Calculated properties

We ran r²SCAN on Ca3Al8RhO16 (Cm) (temperature: 600, phases: crystal) and found that its volume of the crystal at 600 K, by ab initio dynamics is 10.45 Å³ per atom.